DFT results

zirconium nickel phosphide (Zr2NiP2) (space group P6_3/mmc, no. 194), r2SCAN lattice parameters and atomic positions; LAK + Boltzmann transport with a constant mean free path (remark: the same calculation in r2SCAN missed its lab check); Hall carrier concentration nH at 295 K (from the magnitude of the mean RH): 0.439 ×10²² cm⁻³; μH/λ at 295 K (mean free path λ in nm): 3.19 cm²/Vs